{"compound": "Sb2Se2S", "space_group": "R-3m", "method": "r2SCAN+rVV10", "shear modulus [GPa]": 23, "Young's modulus [GPa]": 56}
{"compound": "La₆Cr₆O₁₇ (10-2) surface", "space_group": "C2", "method": "r2SCAN+U", "surface energy [J/m²]": 1.46}
{"compound": "Mn₂Ni₃Ga (0001) surface", "space_group": "P-3m1", "method": "DFT (r2SCAN)", "surface energy [J/m²]": 1.67}
{"compound": "Gd₂IrO₅", "space_group": "P4₂/m", "method": "DFT (r2SCAN)", "density [g/cm³]": 8.73, "energy above competing phases [meV/atom]": 87, "cohesive energy [eV/atom]": 6.29, "states at Fermi level [per eV per atom]": 0.07}
{"compound": "CdSb₄Te₄", "space_group": "P-3m1", "method": "r2SCAN+rVV10", "net moment [μB per atom]": 0.00}
{"compound": "KBC₂O₆", "space_group": "C2", "method": "hybrid DFT (HSE06)", "bulk modulus in HSE06 [GPa]": 28, "shear modulus in HSE06 [GPa]": 17, "Young's modulus in HSE06 [GPa]": 41, "share of the volume's shrinking that falls along the least compressible direction [%]": -38.2, "shear modulus of the softest plane and direction [GPa]": 3.3}
{"compound": "Hf₂Si₃Bi₂", "space_group": "Pmmn", "method": "r2SCAN+rVV10", "volume [Å³ per atom]": 21.8}
{"compound": "Li6Ti4Te9", "space_group": "P-3m1", "method": "DFT (r2SCAN)", "volume [Å³ per atom]": 25.8}
{"compound": "TaVMn₂Sb₂", "space_group": "P-4m2", "method": "DFT (r2SCAN)", "bulk modulus [GPa]": 97}
{"compound": "In₂TeSe₅", "space_group": "P-1", "method": "r2SCAN+rVV10", "net moment [μB per atom]": 0.00}
{"compound": "BaGa₂BiAs", "space_group": "P2₁/m", "method": "r2SCAN+rVV10", "shear modulus [GPa]": 29, "Young's modulus [GPa]": 73}
{"compound": "Sc₉Ti₁₆N₃₀", "space_group": "C2/m", "method": "DFT (r2SCAN)", "energy of formation [eV per atom]": -1.81}
{"compound": "CrHfO₅", "space_group": "P2₁", "method": "r2SCAN+rVV10", "net moment [μB per atom]": 0.00}
{"compound": "ilmenite-type CaPbO₃", "method": "DD-r2SCANH with spin-orbit coupling", "excess of the least direct gap over the band gap by DD-r2SCANH [eV]": 0.24}
{"compound": "Ba₄TiIr₂O₁₂", "space_group": "P6₃mc", "method": "DFT (r2SCAN)", "bulk modulus [GPa]": 84}
{"compound": "AlSiAsTe", "space_group": "F-43m", "system": "(311) surface", "method": "DFT (r2SCAN)", "remark": "may be polar", "surface energy [J/m²]": 0.27}
{"compound": "Zn3MoO6", "space_group": "Pa-3", "method": "DFT (r2SCAN)", "energy of formation [eV per atom]": -1.77}
{"compound": "Zr₁₀MoBi₅", "space_group": "I422", "method": "DFT (r2SCAN)", "energy of formation [eV per atom]": -0.38}
{"compound": "Co₂Be₂H", "space_group": "P4/mmm", "method": "DFT (r2SCAN)", "energy of formation [eV per atom]": -0.04}
{"compound": "Lu2SnO4", "space_group": "Pmmn", "method": "r2SCAN+rVV10", "volume [Å³ per atom]": 15.1}
{"compound": "MnOF", "space_group": "Pmmn", "method": "r2SCAN+rVV10", "remark": "the magnetic order is undecided", "net moment [μB per atom]": 0.00}
{"compound": "Re₄FeAlB₂", "space_group": "P-6m2", "method": "DFT (r2SCAN)", "volume [Å³ per atom]": 12.4}
{"compound": "Li₂VN₂ (001) surface", "space_group": "P4₂/nmc", "method": "DFT (r2SCAN)", "surface energy [J/m²]": 0.71}
{"compound": "K₂Nd₂Sb₂O", "space_group": "I4/mmm", "method": "DFT (PBEsol)", "energy of formation [eV per atom]": -1.36}
{"compound": "Ni₂CrRuO₆", "space_group": "R-3", "method": "r2SCAN+U", "net moment [μB per atom]": 0.40}
{"compound": "RhIn2", "space_group": "Fm-3m", "method": "derived from r2SCAN and from the RPA on formation and cohesion (on r2SCAN's orbitals)", "disagreement between the RPA's formation energy and the functional's [eV per atom]": 0.06}
{"compound": "Sr₃ZnCoO₆", "space_group": "R-3c", "system": "double counting: following, kelvin: 600", "method": "PBEsol+DMFT at 600 K, paramagnetic", "gap of the paramagnet by DMFT [eV]": 0.5, "paramagnet's largest lasting local moment along one axis by DMFT [μB]": 1.00, "largest instantaneous local moment along one axis by DMFT [μB]": 1.55}
{"compound": "Li2CrNbV2O8", "space_group": "C2/c", "method": "hybrid DFT (HSE06)", "mean altermagnetic splitting in HSE06 [eV]": 0.038}
{"compound": "SrTiO₂(TeO₃)", "space_group": "P2₁/c", "method": "DFT (r2SCAN)", "energy of formation [eV per atom]": -2.52}
{"compound": "RuO₃", "space_group": "Imma", "method": "r2SCAN+rVV10", "net moment [μB per atom]": 0.00}
{"compound": "SrCu₂F₆", "space_group": "C2/c", "method": "DFT (r2SCAN)", "energy of formation [eV per atom]": -2.64}
{"compound": "NiScSbO₅", "space_group": "P3c1", "method": "r2SCAN+U", "remark": "the magnetic order is undecided", "largest atomic moment [μB]": 1.69, "magnetisation [T]": 0.00, "lead of parallel spins over the best other order [meV per magnetic atom]": -7.5}